Calculated properties

ωB97M-V/SMD//B3LYP-D4 with 12 explicit outer waters and a learned potential's vibrations run on aqueous conversion of [Sb(OH)2(H2O)2]⁺ (seesaw, singlet) to [Sb(OH)2(H2O)3]⁺ (square pyramidal, singlet), reaction balanced with liquid water (remark: not checked against measurements; unsure by about 10 kJ/mol) finished: standard Gibbs energy change at 25 °C = 14.0 kJ/mol
r2SCAN+rVV10 run on HF-treated MoO3(010) (alpha phase, bare before treatment, 10.8 molecules adsorbed per nm²), surface area of 1.29 nm² per cell (remark: a rebuilt layer, which a real surface needn't reach; the slab may be too thin) finished: mean Bader charge before the modification (surface O bonded to 1 H of the added atoms) = -1.05 e, mean Bader charge after the modification (surface O bonded to 1 H of the added atoms) = -1.17 e, mean length of the intact back bonds to Mo before the modification (surface O bonded to 1 H of the added atoms) = 1.844 Å, mean length of the intact back bonds to Mo after the modification (surface O bonded to 1 H of the added atoms) = 1.935 Å
r2SCAN+rVV10 run on a 6-atom Mo cluster on TiN(111), with a full layer of NH in the places of the next N, lowest flat-lying form (remark: an idealized termination) finished: shortest Mo-Mo distance within the cluster = 2.14 Å, shortest distance to a surface N atom = 2.07 Å, net Bader charge on the cluster = 1.97 e, net Hirshfeld spin moment on the cluster = 0.7 μB, adhesion energy against the free cluster frozen in this shape (positive if bound) = 3.97 eV
transition-state theory on r2SCAN+rVV10 run on amorphous SiN:H containing 20 at.% hydrogen (modeled as Si44N62H26), one H2O molecule, bottleneck geometry for a single cell: centre to nearest atom of the empty glass 0.76 Å, shortest guest–glass separation H···H 1.76 Å (remark: not checked against measurements; the glass is a bond-switching model; may hold only below about 10^1 Pa; for the intact gas, which may also react with the glass; the gas reacts beyond the saddle; uncertain by an order of magnitude or more; a real film may be far more permeable) finished: log10 of the permeability in mol/(m s Pa) (that cell's, dilute gas, 25 °C) = -62.1
r2SCAN+rVV10 run on a-SiCN:H with 21 at.% H (modeled as Si46N32C26H28), one He atom, guest stationary in the most stable position of one cell, its centre 2.52 Å from the nearest atom of the empty glass, nearest guest–host pair He–H at 2.52 Å (remark: the glass is a bond-switching model) finished: Bader charge of He = -0.01 e, largest displacement of an atom of the glass = 0.02 Å, strain energy of the glass = 0.00 eV
HSE06 ΔSCF on r2SCAN+rVV10 geometries run on amorphous InGaZnO4 surface at a coverage of 6.9 OH per nm², surface O atom (bonded to Zn and Ga, and to B of the adsorbate; 0.5 Å below the adsorbate-free surface's top heavy atom) beside reacted B2H6 (split into B2H5 (on O) and H (on Ga)), surface concentration Γ = 0.86 nm⁻² (remark: its lab check passed, but had no case like this; one small patch, and a learned potential made the glass; the surface is metastable, as it has a lower form; other products may be lower) finished: core-level O 1s binding energy (from the vacuum level of the adsorbate-free surface, calibrated to one measured line) = 536.46 eV, core-level O 1s binding-energy shift (relative to the substrate's own line) = 1.93 eV
r2SCAN+rVV10 run on Si(111):H with one H per top Si, etch step (*Si)3SiH + HF(g) → (*Si)3SiF + H2(g) (HF replacing H), surface area of 1.15 nm² per cell finished: length of the new Si-F bond in the product = 1.62 Å
ωB97M-V//ωB97X-D3(BJ) run on gaseous GeH2(SMe), name: dihydrido(methanethiolato)germanium (remark: not checked against measurements) finished: adiabatic electron affinity = 2.00 eV
rev-vdW-DF2 run on 2,2,6,6-tetramethyl-3,5-heptanedione (enol) adsorbed on bare Co(0001), coverage 0.68 × 10¹⁴ cm⁻², molecular state (remark: the same calculation in r2SCAN+rVV10 missed its lab check) finished: adsorption energy (negative if bound) = -1.23 eV
r2SCAN ΔSCF on r2SCAN+rVV10 geometries run on clean NiSi(010) slab (Miller indices referred to the Pnma cell with b shortest), Si atom (in C3H9Si; bonded to 3 C, and to Si of the surface) of reacted SiMe3Cl (split into C3H9Si (on Si) and Cl (on Si)), surface concentration Γ = 0.89 nm⁻² (remark: its lab check passed, but had no case like this; the thin slab distorts; the surface is metastable, as it has a lower form; other products may be lower) finished: core-level Si 2p3/2 binding energy (from the Fermi level, calibrated to one measured line) = 99.43 eV, core-level Si 2p3/2 binding-energy shift (relative to the substrate's own line) = -0.14 eV, initial-state part of the Si 2p3/2 shift (relative to the substrate's own line) = -1.22 eV, final-state (screening) part of the Si 2p3/2 shift (relative to the substrate's own line) = 1.08 eV
r2SCAN run on amorphous indium gallium zinc oxide with an atomic ratio of In:Ga:Zn = 2:1:2, O atom (bonded to 2 In and 1 Ga; to 3 In and 1 Ga without the defect; 2.84 Å from the defect) at an O vacancy holding one H (charge +1; as H on metal; the missing O was bonded to 1 In, 1 Ga and 1 Zn; nearest metals Ga at 1.8 Å, Zn at 1.9 Å, In at 2.2 Å, In at 3.5 Å and Ga at 3.5 Å) (remark: such values missed their lab check; a learned potential made the glass) finished: quadrupole coupling C_Q of ¹⁷O = 3.22 MHz, field-gradient asymmetry η = 0.37
r2SCAN on PBEsol geometries run on amorphous Ru65B35, melt-quenched (remark: a learned potential made the glass) finished: rough share of the projected density of states at the Fermi level (on Ru) = 97 %, rough share of the projected density of states at the Fermi level (on B) = 3 %
PBE0-D3(BJ)//ωB97X-D3(BJ) run on gas-phase reaction HfCpCl3 + SiH(OSiH3)3 → Hf(Si(OSiH3)3)Cl3 + CpH, second reactant: a molecular model of a hydride; surface modeled: silica (remark: not checked against measurements; the saddle lies below the separated products; another of the model's groups binds in the highest saddle, which may lie too low) finished: activation enthalpy at 298 K (from separated reactants, singlet path) = 217.5 kJ/mol
RPBE run on iron diffusion in bulk face-centered cubic copper (remark: the same calculation in r2SCAN missed its lab check) finished: activation energy including any defect formation = 1.76 eV
ωB97M-V/SMD//B3LYP-D4 run on the aqueous cleavage of the Si-Si bond of SiH-Si under the dimer of a nine-atom cage cut from Si(100) and capped with H (a cluster model of silicon) by F⁻, 3 further explicit waters, etchant at 1 mol/L, direct path with no adduct (remark: this method missed its lab check) finished: Gibbs energy barrier at 25 °C (largest rise from the reactants or any minimum reached first) = 118.3 kJ/mol, log10 of the Eyring rate per bond in s⁻¹ (25 °C, 1 mol/L of etchant) = -7.9, log10 of the second-order Eyring rate constant per bond in L mol⁻¹ s⁻¹ (25 °C, dilute limit) = -7.9
rev-vdW-DF2//r2SCAN+rVV10 run on adsorption structure of BCl3 on bare, non-hydroxylated β-Ga2O3(010), coverage 0.73 × 10¹⁴ cm⁻², molecular state (remark: not checked against measurements; the surface is metastable, as it has a lower form; at best metastable, as a reacted form is lower in r2SCAN+rVV10) finished: adsorption energy (negative if bound) = -2.08 eV
rev-vdW-DF2 run on gaseous Ti2(C4H11N)4(NtBu)2Cl4 (C4H11N has SMILES CC(C)(C)N), from the crystal with space group P21/c, 2 formula units per primitive cell finished: dipole moment = 0.13 D, mean Ti-Cl bond length = 2.575 Å, mean Ti-N bond length = 2.082 Å
r2SCAN run on W (space group Im-3m), in shear on (112) along [11-1], other stresses relaxed (remark: not checked against measurements; approximate; only a few wavevectors were tested) finished: true stress at the first instability (an elastic one) = 26.5 GPa, engineering shear strain at the first instability = 29.7 %
G₀W₀@r2SCAN + r2SCAN relaxation energies run on 4H-carborundum, substitutional Cu on the C site, substitutional site 2a, coordination number 4 with Si ligands, mean bond length at the site 1.89 Å (remark: less sure for a partly filled d or f shell; an unsure finite-size correction; a charge may not be stable; the host's gap may be too narrow; not converged with the cell's size; not checked against measurements) finished: transition level above valence band (+3/+2) = 1.21 eV
rev-vdW-DF2 on r2SCAN+rVV10 geometries run on HfO2 glass, reaction Hf-O + H2 → Hf-H + H-O of one molecule with one Hf-O bond, single representative site, r(Hf–O) = 2 Å, 5 O on the attacked Hf, 4 Hf on the leaving O, angles to the bond 102°/108°/123° (remark: barely checked against measurements; a learned potential made the glass; other bonds change too; probably about 0.2 eV too low, to judge by coupled cluster on molecules; the search is unsure in glasses with a metal; includes the molecule's move from another atom, where it may react more easily; the attacked bond doesn't fully break; a higher saddle may lie on the way) finished: activation barrier (from the molecule's lowest state beside the bond) = 0.73 eV
HSE06 ΔSCF on r2SCAN geometries run on amorphous ternary oxide containing indium and zinc in a mole ratio of 5 to 1, Zn atom (neighbours O at 1.84, 1.88 and 1.97 Å; nearest metal In at 3.20 Å; 3.71 Å from the defect) at interstitial H (charge +1; as a hydroxyl; nearest metals In at 2.4 Å, In at 2.5 Å, In at 2.6 Å, In at 2.8 Å and In at 3.3 Å) (remark: not checked against measurements; a learned potential made the glass; without the cell's charged background, about 0.2 eV higher per unit of positive charge) finished: core-level Zn 2p binding-energy shift (relative to its element's mean in the defect-free film) = 0.34 eV
HSE06 run on O vacancy near the Al2O3/4H-SiC(0001) interface, 0.5 Å into the amorphous Al2O3 from interface 2, the C face, (000-1), of 4H-SiC against Al2O3, at a site bonded to 1 Al + 1 C (remark: one site in one model; a metastable level; includes a wider rearrangement of the stack; the carrier is trapped on other atoms nearby; not converged with the cell's size; this method missed its lab check; includes rebonding) finished: vertical level above valence band of 4H-SiC (charge -1 to -2) = 2.54 eV, relaxation energy after the vertical transition (charge -1 to -2) = 1.37 eV, mass-weighted displacement ΔQ between the charge states (-1/-2) = 4.3 amu^½ Å
PBEsol on rescaled r2SCAN geometries run on molybdenum (space group Im-3m), freestanding 0.67 nm thick membrane with (110) surface orientation, made, 3 atomic layers thick, top surface covered by an ordered nitrogen overlayer at 7.1 atoms nm⁻² (remark: not checked against measurements) finished: adsorption energy per N atom (against ½ N2, negative if bound, without zero-point energy) = -1.79 eV
RPBE//r2SCAN+rVV10 run on clean (0001) facet of Ru, full inhibitor layer of butanoic acid (bound by nPrCOOH → C4H7O2* + ½ H2), grafting density 6.3 molecules/nm², 1.57 nm² simulation cell (remark: r2SCAN+rVV10 missed its lab check on layers' densities and losses) finished: mean reaction energy per molecule = 0.20 eV, reaction energy of putting back the most weakly held molecule = 1.45 eV